Within GGA-PBEsol, SnGe2Si3N8 in No. 6 (under biaxial strain of +2.4% in the (001) plane) is found to have an average electron effective mass of 0.34 m₀.
hcp Co (under biaxial strain of +2.4% in the (0001) plane) was studied in EAM (force field), where its E_strained − E_unstrained equals 13.40 meV atom⁻¹ and its average in-plane stress (tensile positive) equals 7.518 GPa.
CsCl-type CoAl was studied in GGA-PBE, where its ΔEf equals -0.59 eV atom⁻¹. As measured, CoAl (Pm-3m) has a formation enthalpy of -26.4 kcal/mol (CsCl type).
Within rVV10, ordered BiTe0.5Se0.5 in No. 156 is found to have a ΔEf of -0.26 eV atom⁻¹.
CsBC7 in Amm2 was studied in GGA-PBEsol, where its ΔEf equals -0.13 eV atom⁻¹.
Within PET-OMAD-S (machine-learned potential), B2 ScAl in Pm-3m (-2.4% biaxial strain in the (001) plane) (remark: without LO-TO splitting) is found to have a highest phonon wavenumber at q = 0 (without LO–TO splitting) of 295 1/cm.
Ga3AlIn2N6 in No. 157 (-3% uniaxial strain parallel to [1-100]) was studied in GGA-PBEsol, where its average electron effective mass equals 0.14 m₀.
Within r²SCAN, ordered Al0.5In0.5As in No. 164 is found to have a calculated VBM–CBM gap of 0.00 eV.